| formula | case | method | remark | result |
|---|---|---|---|---|
| the aqueous equilibrium [AgCl2]⁻ + Cl⁻ + H2O ⇌ [AgCl3(H2O)]²⁻ | - | ωB97M-V/SMD//B3LYP-D4 with 12 explicit outer waters | this method missed its lab check; the method's mean absolute error on like measurements is 1.8 log units | log10 of the binding constant at 25 °C -1.9; standard Gibbs energy of reaction at 25 °C 10.9 kJ/mol |
| conversion of [Ni(H₂O)₆]²⁺ to dissolved [Ni(C₂H₂O₂S)(H₂O)₄] in water with uptake of one C₂H₂O₂S²⁻ and loss of 2 H₂O | ligand, in any protonation state: thioglycolate | ωB97M-V/SMD//B3LYP-D4 with 12 explicit outer waters | this method missed its lab check; the method's mean absolute error on like measurements is 1.8 log units | log10 of the binding constant at 25 °C 7.2; standard Gibbs energy of reaction at 25 °C -41.3 kJ/mol |
| ligand exchange [Pb(H₂O)₆]²⁺ + C₃H₃N₂⁻ ⇄ [Pb(C₃H₄N₂)(OH)(H₂O)₂]⁺ + 3 H₂O in aqueous medium | ligand, in any protonation state: imidazole | PBE0-D3(BJ)/SMD//B3LYP-D4 with 12 explicit outer waters | the same calculation in ωB97M-V/SMD missed its lab check; the method's mean absolute error on like measurements is 2.2 log units | log10 of the binding constant at 25 °C 10.7 |
| the aqueous equilibrium [Co(H2O)6]²⁺ + C2H2N3⁻ ⇌ [Co(C2H2N3)(H2O)5]⁺ + H2O | ligand, in any protonation state: 1,2,4-triazole | r2SCAN-D4/SMD//B3LYP-D4 with no outer waters | the same calculation in ωB97M-V/SMD missed its lab check; the method's mean absolute error on like measurements is 8.8 log units | log10 of the binding constant at 25 °C 10.3 |
| ligand exchange [Zn(H₂O)₆]²⁺ + C₂H₄NO₂⁻ ⇄ [Zn(C₂H₄NO₂)(H₂O)₄]⁺ + 2 H₂O in aqueous medium | ligand, in any protonation state: glycinate | PBE0-D3(BJ)/SMD//B3LYP-D4 with 12 explicit outer waters | the same calculation in ωB97M-V/SMD missed its lab check; the method's mean absolute error on like measurements is 2.2 log units | log10 of the binding constant at 25 °C 8.6 |
| formation of [Al(C₆H₅O)(H₂O)₅]²⁺ from [Al(H₂O)₆]³⁺ and C₆H₅O⁻ in aqueous solution with release of H₂O | ligand, in any protonation state: phenolate | ωB97M-V/SMD//B3LYP-D4 with 12 explicit outer waters plus a DLPNO-CCSD(T) correction found without them | the same calculation in ωB97M-V/SMD missed its lab check; the method's mean absolute error on like measurements is 2.3 log units | log10 of the binding constant at 25 °C 4.0 |
| conversion of [Ca(H₂O)₉]²⁺ to [CaCl(H₂O)₆]⁺ in water by uptake of one Cl⁻ ion and loss of 3 H₂O | - | r2SCAN-D4/SMD//B3LYP-D4 with no outer waters | the same calculation in ωB97M-V/SMD missed its lab check; the method's mean absolute error on like measurements is 8.8 log units | log10 of the binding constant at 25 °C 7.4 |
| formation of [Zn(C₂H₇NO)₂(H₂O)₂]²⁺ from [Zn(C₂H₇NO)(H₂O)₄]²⁺ and C₂H₇NO with release of 2 H₂O in aqueous solution | ligand, in any protonation state: ethanolamine | ωB97M-V/SMD//B3LYP-D4 with no outer waters | this method missed its lab check; the method's mean absolute error on like measurements is 8.1 log units | log10 of the binding constant at 25 °C 5.8; standard Gibbs energy of reaction at 25 °C -33.2 kJ/mol |
| the aqueous equilibrium [Ce(H2O)8]³⁺ + C2H4NO2⁻ ⇌ [Ce(C2H4NO2)(H2O)7]²⁺ + H2O | ligand, in any protonation state: glycinate | ωB97M-V/SMD//B3LYP-D4 with 12 explicit outer waters | this method missed its lab check; the method's mean absolute error on like measurements is 1.8 log units | log10 of the binding constant at 25 °C 5.9; standard Gibbs energy of reaction at 25 °C -33.8 kJ/mol |
| ligand exchange [Mn(H₂O)₆]²⁺ + C₂H₃O₂⁻ ⇄ [Mn(C₂H₃O₂)(H₂O)₄]⁺ + 2 H₂O in aqueous medium | ligand, in any protonation state: acetate | ωB97M-V/SMD//B3LYP-D4 with 12 explicit outer waters | this method missed its lab check; the method's mean absolute error on like measurements is 1.8 log units; a structure keeps a stray imaginary mode | log10 of the binding constant at 25 °C 0.7; standard Gibbs energy of reaction at 25 °C -3.7 kJ/mol |
| the aqueous equilibrium [Hf(H2O)8]⁴⁺ + F⁻ ⇌ [HfF(H2O)7]³⁺ + H2O | - | LC-ωPBE-D3(BJ)/SMD//B3LYP-D4 with no outer waters | the same calculation in ωB97M-V/SMD missed its lab check; the method's mean absolute error on like measurements is 8.8 log units | log10 of the binding constant at 25 °C 26.6 |
| formation of [Bi(C₂H₆O₇P₂)(H₂O)₆]⁺ from [Bi(H₂O)₈]³⁺ and C₂H₆O₇P₂²⁻ in aqueous solution with release of 2 H₂O | ligand, in any protonation state: 1-hydroxyethane-1,1-diphosphonate | ωB97M-V/C-PCM//B3LYP-D4 with no outer waters | the same calculation in ωB97M-V/SMD missed its lab check | log10 of the binding constant at 25 °C 31.7 |
| reaction [Co(H₂O)₆]²⁺ + C₃H₄N₂ ⇌ [Co(C₃H₄N₂)(H₂O)₅]²⁺ + H₂O in aqueous solution | ligand, in any protonation state: imidazole | PBE0-D3(BJ)/SMD//B3LYP-D4 with no outer waters | the same calculation in ωB97M-V/SMD missed its lab check; the method's mean absolute error on like measurements is 8.8 log units | log10 of the binding constant at 25 °C 4.1 |
| reaction [Sn(NH₃)₄]²⁺ + NH₃ ⇌ [Sn(NH₃)₅]²⁺ in aqueous solution | - | PBE0-D3(BJ)/SMD//B3LYP-D4 with 12 explicit outer waters | the same calculation in ωB97M-V/SMD missed its lab check; the method's mean absolute error on like measurements is 2.2 log units | log10 of the binding constant at 25 °C 0.7 |
| reaction [Cu(H₂O)₄]⁺ + C₇H₅N₂⁻ ⇌ [Cu(C₇H₆N₂)(OH)] + 3 H₂O in aqueous solution | ligand, in any protonation state: benzimidazole | ωB97M-V/SMD//B3LYP-D4 with 12 explicit outer waters | this method missed its lab check; the method's mean absolute error on like measurements is 1.8 log units | log10 of the binding constant at 25 °C 8.4; standard Gibbs energy of reaction at 25 °C -47.9 kJ/mol |
| aqueous complexation reaction [SnCl(H₂O)₃]⁺ + Cl⁻ = [SnCl₂(H₂O)₂]⁰ + H₂O | - | DLPNO-CCSD(T)/CBS//B3LYP-D4 plus ωB97M-V/SMD solvation with no outer waters | the same calculation in ωB97M-V/SMD missed its lab check; the method's mean absolute error on like measurements is 9.5 log units | log10 of the binding constant at 25 °C 11.2 |
| the aqueous equilibrium [Al(H2O)6]³⁺ + C6H5O7³⁻ ⇌ [Al(C6H5O7)(H2O)3] + 3 H2O | ligand, in any protonation state: citrate | ωB97M-V/SMD//B3LYP-D4 with no outer waters | this method missed its lab check; the method's mean absolute error on like measurements is 8.1 log units | log10 of the binding constant at 25 °C 35.5; standard Gibbs energy of reaction at 25 °C -202.5 kJ/mol |
| binding of the C₃H₃N₂⁻ anion to [Pd(H₂O)₄]²⁺ yielding [Pd(C₃H₄N₂)(OH)(H₂O)₂]⁺ + H₂O in water | ligand, in any protonation state: imidazole | ωB97M-V/C-PCM//B3LYP-D4 with no outer waters | the same calculation in ωB97M-V/SMD missed its lab check | log10 of the binding constant at 25 °C 38.2 |
| aqueous complexation reaction [Fe(H₂O)₆]3+ + C₃H₃NS = [Fe(C₃H₃NS)(H₂O)₅]3+ + H₂O | ligand, in any protonation state: thiazole | r2SCAN-D4/SMD//B3LYP-D4 with no outer waters | the same calculation in ωB97M-V/SMD missed its lab check; the method's mean absolute error on like measurements is 8.8 log units | log10 of the binding constant at 25 °C 1.1 |
| binding of Cl⁻ to [InCl₅(H₂O)]²⁻ in water to give [InCl₆]³⁻ and H₂O | - | ωB97M-V/SMD//B3LYP-D4 with no outer waters | this method missed its lab check; the method's mean absolute error on like measurements is 8.1 log units | log10 of the binding constant at 25 °C -1.2; standard Gibbs energy of reaction at 25 °C 6.8 kJ/mol |
| ligand exchange [Zn(H₂O)₆]²⁺ + C₅H₈NO₂⁻ ⇄ [Zn(C₅H₈NO₂)(H₂O)₄]⁺ + 2 H₂O in aqueous medium | ligand, in any protonation state: L-prolinate | LC-ωPBE-D3(BJ)/SMD//B3LYP-D4 with no outer waters | the same calculation in ωB97M-V/SMD missed its lab check; the method's mean absolute error on like measurements is 8.8 log units | log10 of the binding constant at 25 °C 14.1 |
| solution-phase binding step Cl⁻ + [PtCl₅(H₂O)]⁻ ⇄ [PtCl₆]²⁻ + H₂O (solvent: water) | - | DLPNO-CCSD(T)/CBS//B3LYP-D4 plus ωB97M-V/SMD solvation with no outer waters | the same calculation in ωB97M-V/SMD missed its lab check; the method's mean absolute error on like measurements is 9.5 log units | log10 of the binding constant at 25 °C 10.3 |
| aqueous complexation reaction [In(H₂O)₆]3+ + CH₄N₂S = [In(CH₄N₂S)(H₂O)₅]3+ + H₂O | ligand, in any protonation state: thiourea | PBE0-D3(BJ)/SMD//B3LYP-D4 with no outer waters | the same calculation in ωB97M-V/SMD missed its lab check; the method's mean absolute error on like measurements is 8.8 log units | log10 of the binding constant at 25 °C 3.4 |
| ligand exchange [Sn(H₂O)₅]²⁺ + C₂H₂N₃⁻ ⇄ [Sn(C₂H₃N₃)(OH)(H₂O)₂]⁺ + 2 H₂O in aqueous medium | ligand, in any protonation state: 1,2,4-triazole | ωB97M-V/SMD//B3LYP-D4 with 12 explicit outer waters plus a DLPNO-CCSD(T) correction found without them | the same calculation in ωB97M-V/SMD missed its lab check; the method's mean absolute error on like measurements is 2.3 log units | log10 of the binding constant at 25 °C 9.3 |
| reaction between neutral C₂H₈N₂ and the [Ag(H₂O)₅]⁺ cation in water that yields [Ag(C₂H₈N₂)(H₂O)₂]⁺ and releases 3 H₂O | ligand, in any protonation state: ethylenediamine | r2SCAN-D4/SMD//B3LYP-D4 with no outer waters | the same calculation in ωB97M-V/SMD missed its lab check; the method's mean absolute error on like measurements is 8.8 log units; a structure keeps a stray imaginary mode | log10 of the binding constant at 25 °C 9.3 |
| aqueous equilibrium [Ce(H2O)9]⁴⁺ + H2PO4⁻ ⇌ [Ce(H2PO4)(H2O)8]³⁺ + H2O | ligand, in any protonation state: phosphate | PBE0-D3(BJ)/SMD//B3LYP-D4 with no outer waters | the same calculation in ωB97M-V/SMD missed its lab check; the method's mean absolute error on like measurements is 8.8 log units | log10 of the binding constant at 25 °C 12.6 |
| displacement of 2 H₂O from aqueous [In(H₂O)₆]³⁺ by one C₅H₇O₂⁻ anion to form [In(C₅H₇O₂)(H₂O)₄]²⁺ | ligand, in any protonation state: acetylacetonate | ωB97M-V/SMD//B3LYP-D4 with 12 explicit outer waters | this method missed its lab check; the method's mean absolute error on like measurements is 1.8 log units | log10 of the binding constant at 25 °C 11.4; standard Gibbs energy of reaction at 25 °C -65.0 kJ/mol |
| the aqueous equilibrium [Sc(H2O)7]³⁺ + HPO4²⁻ ⇌ [Sc(HPO4)(H2O)5]⁺ + 2 H2O | ligand, in any protonation state: phosphate | PBE0-D3(BJ)/SMD//B3LYP-D4 with 12 explicit outer waters | the same calculation in ωB97M-V/SMD missed its lab check; the method's mean absolute error on like measurements is 2.2 log units | log10 of the binding constant at 25 °C 9.4 |
| [In(H₂O)₆]3+ + F- = [InF(H₂O)₅]2+ + H₂O (aqueous) | - | PBE0-D3(BJ)/SMD//B3LYP-D4 with no outer waters | the same calculation in ωB97M-V/SMD missed its lab check; the method's mean absolute error on like measurements is 8.8 log units | log10 of the binding constant at 25 °C 21.0 |
| ligand exchange [Ni(H₂O)₆]²⁺ + C₆H₅O₃⁻ ⇄ [Ni(C₆H₅O₃)(H₂O)₄]⁺ + 2 H₂O in aqueous medium | ligand, in any protonation state: maltolate | ωB97M-V/SMD//B3LYP-D4 with no outer waters | this method missed its lab check; the method's mean absolute error on like measurements is 8.1 log units | log10 of the binding constant at 25 °C 16.0; standard Gibbs energy of reaction at 25 °C -91.1 kJ/mol |
| solution-phase binding step Cl⁻ + [PdCl₃(H₂O)]⁻ ⇄ [PdCl₄]²⁻ + H₂O (solvent: water) | - | r2SCAN-D4/SMD//B3LYP-D4 with 12 explicit outer waters | the same calculation in ωB97M-V/SMD missed its lab check; the method's mean absolute error on like measurements is 1.9 log units | log10 of the binding constant at 25 °C -2.9 |
| formation of [Ga(CHN₄)(H₂O)₅]²⁺ from [Ga(H₂O)₆]³⁺ and CHN₄⁻ in aqueous solution with release of H₂O | ligand, in any protonation state: tetrazolate | PBE0-D3(BJ)/SMD//B3LYP-D4 with no outer waters | the same calculation in ωB97M-V/SMD missed its lab check; the method's mean absolute error on like measurements is 8.8 log units | log10 of the binding constant at 25 °C 10.3 |